First-principles data

SnPb2Se4 (Cm) by LDA (remark: doubtful: it includes the strain energy of another functional's geometry) -> excess enthalpy over a mechanical mixture of R-3m Sn3Se4 and R-3m Pb3Se4 17.99 meV atom⁻¹